Simulation summary

| crystal | space group | theory | volume [Å³/atom] |
|---|---|---|---|
| AsB3O6 | C2 | PBEsol | 10.9 |